{"compound": "Si(111), with one Cl on each top Si atom", "system": "Si atom (in SiH3; bonded to 3 H, and to Si of the surface) of reacted Si2H6 (split into SiH3 (on Si) and ClH3Si (with Cl from the slab, with no bond to the surface)), coverage 0.87 per nm²", "method": "r2SCAN+rVV10", "remark": "other products may be lower", "Si–H bond length [Å]": 1.48, "bond distance r(Si–Si) to the surface [Å]": 2.37, "vertical offset Δz from the highest non-H atom of the pre-adsorption surface [Å]": 0.4}
{"compound": "(101) face of alpha-cristobalite SiO₂ carrying 4.9 hydroxyls per square nanometre as single silanols", "system": "Si atom (in C4H12NOSi; bonded to H, O and N, and to O of the surface) of the adsorbed product of the step O-SiH2(NHtBu)* + OH → O-SiH(NHtBu)(OH)* + H (earlier: SiH2(NHtBu)2 binds at O-H and loses NHtBu as tBuNH2), adsorbate coverage of 0.61 per nm²", "method": "r2SCAN+rVV10", "remark": "the product may have lower forms", "Si–H bond length [Å]": 1.47, "Si–O bond length [Å]": 1.64, "Si–N bond length [Å]": 1.74, "d(Si–O_surf) [Å]": 1.63, "vertical offset Δz from the highest non-H atom of the pre-adsorption surface [Å]": 1.4}
{"compound": "AlN(0001) with 75% F coverage relative to the top-layer Al sites", "system": "Si atom (in ClH2Si; bonded to 2 H and Cl, and to F of the surface) of reacted SiH2Cl2 (split into ClH2Si (on Al and F) and Cl (on Al)), adsorbate coverage of 1.00 per nm²", "method": "r2SCAN+rVV10", "remark": "the slab has an unscreened polarization field; other products may be lower", "Si–H bond length [Å]": 1.46, "Si–Cl bond length [Å]": 2.10, "d(Si–F_surf) [Å]": 1.66, "vertical offset Δz from the highest non-H atom of the pre-adsorption surface [Å]": 1.3}
{"compound": "bare Si0.5Ge0.5(100), with buckled dimers (p(2×2))", "system": "surface Si atom (bonded to H, Si and 2 Ge; 0.5 Å below the adsorbate-free surface's top heavy atom) beside reacted AsH3 (split into AsH2 (on Si) and H (on Si)), coverage 0.82 per nm²", "method": "r2SCAN+rVV10", "remark": "one random arrangement of the alloy; other products may be lower", "Si–H bond length [Å]": 1.49, "silicon–silicon bond length [Å]": 2.35, "length of the shortest silicon–germanium bond [Å]": 2.40, "length of the longest silicon–germanium bond [Å]": 2.44}
{"compound": "Ru(0001), with a quarter layer of O in hcp hollows (2×2)", "system": "Si atom (bonded to H, and to O and 2 Ru of the surface) of intact adsorbed SiH2, coverage 0.99 per nm²", "method": "r2SCAN+rVV10", "remark": "a bond of the surface opens", "Si–H bond length [Å]": 1.49, "d(Si–O_surf) [Å]": 1.63, "shortest Si–Ru bond length to the surface [Å]": 2.40, "longest adsorbate–surface Si–Ru bond [Å]": 2.51, "vertical offset Δz from the highest non-H atom of the pre-adsorption surface [Å]": 0.8}